First-principles data

According to r2SCAN on HSE06 geometries, a ruthenium-for-zirconium substitution in monoclinic ZrO2 [P2_1/c] (charge -3, spin 1/2, about C1 symmetry, nucleus: Zr with 7 O at 2.12 to 2.30 Å and 1 Ru at 2.68 Å, 2.68 Å from the atom with the most spin) (remark: hardly checked against measurements for such a metal; this charge is never the stable one; the isotropic part lacks core polarization; in a test radical the isotropic part was over 25% off the all-electron value) has a Zr-91 spin-dipolar hyperfine constant A_dip (A∥ = A_iso + 2A_dip) of 0.95 MHz.